First-principles data

tetragonal Pb7SeTe6 [I4/mmm], neutral tellurium vacancy (site 3 of 3), 28-atom cell, chemical potentials of the pure elements | r2SCAN+rVV10 | formation energy: 2.08 eV
trigonal NiBa3Sb2O9 [P-3m1], neutral barium vacancy (site 1 of 2), 30-atom cell, chemical potentials of the pure elements | r²SCAN | formation energy: 9.74 eV
W3Mo4 [I4/mmm], neutral Mo vacancy (site 2 of 2), 35-atom cell, Mo-rich | r²SCAN | formation energy: 3.44 eV
SnPt3SSe7 [P3m1], neutral O interstitial, 48-atom cell, from the pure elements | MACE-MPA-0 (machine-learned potential) (remark: doubtful: it includes the strain energy of another functional's geometry) | formation energy: -0.28 eV
orthorhombic Al2In3P2As3 [Imm2], neutral arsenic-on-aluminum antisite (next to 4 As), 30-atom cell, chemical potentials of the pure elements | WC (remark: doubtful: it includes the strain energy of another functional's geometry) | formation energy: 2.26 eV
Sc2GaAlN4 [Pm], neutral N vacancy (next to 1 Al, 2 Ga and 1 Sc), 32-atom cell, from the pure elements | HSE (remark: doubtful: it includes the strain energy of another functional's geometry) | formation energy: 3.77 eV
trigonal NbTa2HfN4 [P3m1], neutral tantalum vacancy (site 2 of 2), 32-atom cell, chemical potentials of the pure elements | r²SCAN | formation energy: 2.15 eV
orthorhombic ScAcO3 [Imma], neutral oxygen vacancy (4-fold site), 30-atom cell, chemical potentials of the pure elements | MACE-MPA-0 (machine-learned potential) | formation energy: 6.74 eV
NbMoSe4 [R3m], neutral Nb-on-Mo antisite, 24-atom cell, from the pure elements | r²SCAN (remark: doubtful: it includes the strain energy of another functional's geometry) | formation energy: -0.71 eV
tetragonal Al3NiTi12 [P4/mmm], neutral aluminum vacancy (site 2 of 2), 32-atom cell, chemical potentials of the pure elements | PET-OMAD-S (machine-learned potential) | formation energy: 2.31 eV
monoclinic Al2InSc4N7 [Cm], neutral indium-on-scandium antisite (site 1 of 4), 42-atom cell, chemical potentials of the pure elements | r2SCAN-L (remark: doubtful: it includes the strain energy of another functional's geometry) | formation energy: 4.67 eV
rhombohedral Al4Cu2Ag [R-3m], neutral copper vacancy, 28-atom cell, chemical potentials of the pure elements | r²SCAN | formation energy: 0.87 eV
orthorhombic ZnAuRbS2 [Cmme], neutral rubidium vacancy, 30-atom cell, chemical potentials of the pure elements | PET-MAD-S 1.6 (machine-learned potential) | formation energy: 2.72 eV
rhombohedral Mo3V4 [R-3m], neutral vanadium vacancy (site 1 of 2), vanadium-rich, 28 atoms/cell | r2SCAN+D3(BJ) | formation energy: 3.68 eV
tetragonal GaLa3O [P4/mmm], neutral hydrogen interstitial, 25-atom cell, chemical potentials of the pure elements | DFT-LDA (remark: doubtful: it includes the strain energy of another functional's geometry) | formation energy: -0.75 eV
orthorhombic PbSr3Te4 [Pmmm], neutral lead vacancy, 32-atom cell, chemical potentials of the pure elements | GGA-PBEsol | formation energy: 2.90 eV
triclinic Re2W2SSe7 [P1], neutral tungsten-on-selenium antisite (site 3 of 7), 24-atom cell, chemical potentials of the pure elements | HSE (remark: doubtful: it includes the strain energy of another functional's geometry) | formation energy: 4.89 eV
rhombohedral ZnPt3Ca2 [R-3m], neutral hydrogen interstitial, 24-atom cell, chemical potentials of the pure elements | vdW-DF-cx (remark: doubtful: it includes the strain energy of another functional's geometry) | formation energy: 0.00 eV
hexagonal Mo2WZrS8 [P-6m2], neutral molybdenum vacancy, 36-atom cell, chemical potentials of the pure elements | rVV10 | formation energy: 5.27 eV
orthorhombic GaIn5As4Sb2 [Pmm2], neutral arsenic vacancy (site 2 of 4), 24-atom cell, chemical potentials of the pure elements | r2SCAN+D3(BJ)-ATM | formation energy: 2.80 eV
orthorhombic CuNiLa2Si4 [Amm2], neutral copper-on-silicon antisite (site 1 of 4), 32-atom cell, chemical potentials of the pure elements | r2SCAN+rVV10 | formation energy: 1.11 eV
tetragonal TaPO5 [P4/nmm], neutral tantalum vacancy, 28-atom cell, chemical potentials of the pure elements | r2SCAN-L (remark: doubtful: it includes the strain energy of another functional's geometry) | formation energy: 19.23 eV
BaMgAuZn [R3m], neutral Mg-on-Au antisite, 32-atom cell, from the pure elements | GGA-PBEsol | formation energy: 1.66 eV
tetragonal SnAlGa5 [P4/mmm], neutral hydrogen interstitial, 28-atom cell, chemical potentials of the pure elements | DFT-LDA (remark: doubtful: it includes the strain energy of another functional's geometry) | formation energy: 1.12 eV
SiGeO4 [Cmmm], neutral O vacancy (next to 2 Ge and 1 Si), 24-atom cell, from the pure elements | SevenNet-l3i5 (machine-learned potential) | formation energy: 4.21 eV
hexagonal Cu5Mg [P6/mmm], neutral magnesium vacancy, copper-rich, 36 atoms/cell | r²SCAN (remark: doubtful) | formation energy: 2.04 eV
In5Ga3As8 [Pm], neutral Ga vacancy (site 1 of 3), 32-atom cell, from the pure elements | TM (remark: doubtful: it includes the strain energy of another functional's geometry) | formation energy: 3.03 eV
trigonal Zr2Hf3SSe9 [P3m1], neutral selenium vacancy (site 8 of 9), 45-atom cell, chemical potentials of the pure elements | r2SCAN+D3(BJ)-ATM | formation energy: 3.79 eV
tetragonal AuPd9Mg2 [P4/mmm], neutral gold-on-magnesium antisite, 24-atom cell, chemical potentials of the pure elements | HSE (remark: doubtful: it includes the strain energy of another functional's geometry) | formation energy: 1.94 eV
tetragonal InRh4Ca2Sb3 [P-4m2], neutral rhodium vacancy (site 2 of 3), 30-atom cell, chemical potentials of the pure elements | r2SCAN+SOC (remark: doubtful: it includes the strain energy of another functional's geometry) | formation energy: 1.11 eV
cubic Al4ZrHf [F-43m], neutral hafnium vacancy, 24-atom cell, chemical potentials of the pure elements | HSE (remark: doubtful: it includes the strain energy of another functional's geometry) | formation energy: 2.85 eV
trigonal GaFeCsF6 [P312], neutral gallium interstitial, 27-atom cell, chemical potentials of the pure elements | optPBE-vdW (remark: doubtful: it includes the strain energy of another functional's geometry) | formation energy: 2.31 eV